First-principles data

[DFT (PBEsol)] Ru2CoCu4Al (R3m): electronic density of states near the Fermi level (within about 0.4 eV) = 0.784 states/eV per atom, near-EF spin polarization = -14.57 %, maximum atom-resolved spin moment = 1.586 Bohr magnetons
[DFT (PBEsol)] Zr2Ru12Si7 (P-6), substitutional Hf impurity at the Zr site (18-fold site), substituted fraction x = 1/4: energy of substitution = 0.29 eV
[PET-OMat-S (machine-learned potential)] Bi3Sb5P6Se2 (Cm): bulk modulus K = 37 GPa
[DFT (PBEsol)] K2MnF5 (P4/mmm) (remark: not the ground state): ΔHf = -2.67 eV/atom
[DFT-LDA] In6AlPSb6 (P1), substitutional Hg impurity at the In site (site 3 of 3), substituted fraction x = 1/12: calculated E_LUMO − E_HOMO = 0.000 eV
[DFT (r2SCAN)] Ga2Al3P5 (C2): volume per atom = 20.4 Å³ per atom
[r²SCAN+rVV10] Ca2Ni3CuGa4 (P-4m2), neutral Cu on the Ni site (5-fold site), cell size N_atoms = 30: electronic density of states near the Fermi level (within about 0.4 eV) = 0.524 states/eV per atom
[DFT (PBEsol)] Hf4ZrC5 (I4/m), (110) facet, 15.5 Å thin film: electron work function = 3.84 eV
[PET-OMAD-S (machine-learned potential)] CsRbNbI6 (F-43m): bulk modulus K = 13 GPa
[HISS] Hg2Zn3Se5 (Imm2), (100) facet, 6.2 Å thin film: calculated lowest direct bandgap = 2.504 eV
[DFT (r2SCAN)] KNaPb2Br6 (R3), neutral Pb vacancy (site 2 of 2), 30-atom supercell, referenced to the pure elements: E_f = 4.09 eV
[DFT (r2SCAN)] Cu2HgSiS4 (Pmn21), Sb substituting for Hg, 1 in 4: cell length a = 7.815 Å, unit-cell parameter b = 6.348 Å, lattice parameter c = 6.284 Å, mean distance between the dopant and its 4 nearest neighbours = 2.768 Å, per-atom volume change ΔV/V0 = 1.413 %